| Crystal | System | Theory | Remark | Relative free energy of the product complex (PC) at 25 °C, with the sum of the isolated reactants set to zero [kJ mol⁻¹] |
|---|---|---|---|---|
| the aqueous cleavage of the Si-Si bond of Si(OH)3-Si(SiH3)2GeH3 (a cluster model of SiGe) by HF2⁻ | 3 further explicit waters, etchant at 1 mol/L, associative path | ωB97M-V/C-PCM//B3LYP-D4 | this method missed its lab check | -97.3 |
| the aqueous cleavage of the Si-N bond of Si(NH2)(OH)2-N(SiH3)2 (a cluster model of silicon nitride) by HF with HCl | 3 further explicit waters, etchant at 1 mol/L, its parts already together, associative path | ωB97M-V/SMD//B3LYP-D4 | this method missed its lab check | -88.1 |
| reaction in which HF2⁻ cleaves the Ti–N bond of Ti(OH)3-NHTi(OH)3, a model fragment of an oxidised titanium nitride surface, in an aqueous medium | 3 further explicit waters, etchant at 1 mol/L, a path on which the metal first binds the new group | ωB97M-V/SMD//B3LYP-D4 | this method missed its lab check; includes the metal's uptake of water; the metal may hold too few waters; forms with a further bridge, which can be much lower, were left out | -141.7 |
| B–N bond breaking in the BN model cluster B(NH2)(OH)–NHB(NH2)2 by H3PO4 in water | 3 further explicit waters, etchant at 1 mol/L, associative path | ωB97M-V/SMD//B3LYP-D4 | this method missed its lab check | -57.8 |
| HF2⁻ attack on a SiF3-OSi(OH)3 cluster representing SiO2 with Si–O bond rupture in aqueous medium | 4 further explicit waters, etchant at 1 mol/L, associative path | ωB97M-V/SMD//B3LYP-D4 | this method missed its lab check | -57.5 |
| Ge–Si bond cleavage in GeHF2-SiH3 (a cluster model of SiGe) by HF in aqueous solution | 3 further explicit waters, etchant at 1 mol/L, direct path with no adduct | r2SCAN-D4/SMD//B3LYP-D4 | this method missed its lab check | 1.0 |
| H3O⁺-promoted hydrolysis of the Si–N bond of the Si3N4 model cluster SiF3-NHSiH3 in water | 1 further explicit water, etchant at 1 mol/L, associative path | ωB97M-V/C-PCM//B3LYP-D4 | this method missed its lab check; with so few waters the separated reactants lie too high, so the etchant seems too reactive | -56.3 |
| aqueous-phase Ta–O bond scission by HF + H3O⁺ in the Ta2O5 model cluster TaO(OH)2-OTaO(OH)2 | 3 further explicit waters, etchant at 1 mol/L, its parts already together, a path on which the metal first binds the new group | LC-ωPBE-D3(BJ)/SMD//B3LYP-D4 | this method missed its lab check; includes the metal's uptake of water; the metal may hold too few waters; forms with a further bridge, which can be much lower, were left out | -129.1 |